First-principles data

Compound, Space group, System, Functional, Remark, WF [eV]
tetragonal MgY2Sc intermetallic, #123, "(110)-oriented surface, 5.0 Å thick", optPBE-vdW, -, 3.11
La2PdNiCu, P21/m, "(010) surface, 8.3 Å film", r²SCAN, -, 2.82
tetragonal zirconium ruthenium silicide (ZrRu2Si2), #139, "(100)-oriented surface, 4.1 Å thick", r2SCAN+SOC, -, 4.77
orthorhombic Nb3Pd intermetallic, #65, "(010)-oriented surface, 8.7 Å thick", HSE, -, 4.26
ZrNbGa, I4/mmm, "(100) surface, 3.8 Å film", HSE12s, -, 3.66
yttrium platinum telluride (Y2PtTe), -, "(11-20)-oriented slab, approximately 12 Å thick, indexed in the ordered unit cell, with Ir on the outermost Pt sites", r²SCAN, -, 3.49
rhombohedral ordered SrMg0.5Zn0.5, #160, "(11-20)-oriented surface, 9.5 Å thick", r2SCAN+SOC, -, 2.91
tetragonal Nb2Co2In intermetallic, #127, "(101)-oriented surface, 8.4 Å thick", r²SCAN, -, 3.86
Mg2YNi, -, "(001) film, about 12 Å thick (on the ordered crystal's own axes), with Zn for the outermost Mg", GGA-PBEsol, -, 4.09
trigonal ordered Zr0.5Ti0.5N, #164, "(10-10)-oriented surface, 9.0 Å thick", r²SCAN, -, 3.76
tetragonal EuCuGa3 intermetallic, #107, "(100)-oriented surface, 8.4 Å thick", HISS, not the ground state, 4.00
monoclinic Sc2STe2, #8, "two-dimensional crystal, N = 2 layers", rev-vdW-DF2, -, 5.15
hafnium zirconium tin selenide (HfZrSnSe6), -, "Bi replacing Zr (Bi_Zr) in a sheet, on 1 of 4 sublattice sites", HSE, -, 6.40
Nb2CuC MAX phase, -, "(11-20)-oriented surface, 7.8 Å thick", GGA-PBEsol, -, 3.34
rhombohedral Sc4Ag2InAl intermetallic, #166, "(10-10)-oriented surface, 7.0 Å thick", LDA, -, 3.81
tetragonal lanthanum indium selenide (La5InSe4), #87, "(100)-oriented surface, 9.7 Å thick", r2SCAN+SOC, -, 2.68